| Compound | Space group | Theory | Calculated band gap [eV] |
|---|---|---|---|
| Ga4Se3S5 | P1 | DD-RSH-CAM | 2.19 |